First-principles data

CuHgInTe3 (C222_1) by r²SCAN with independent particles and HSE06's gap, at long wavelengths -> long-wavelength birefringence in the independent-particle approximation 0.055, index of refraction n(λ → ∞) at the independent-particle level 3.25
Ca3CdO4 (Cmmm) by an independent-particle absorption spectrum (r²SCAN+rVV10, shifted to HSE06's gap) -> long-wavelength birefringence in the independent-particle approximation 0.005, polarization-dependent absorption edge shift 0.04 eV, index of refraction n(λ → ∞) at the independent-particle level 1.91, IPA optical dielectric constant 3.67, theoretical absorption onset relative to the band gap 0.33 eV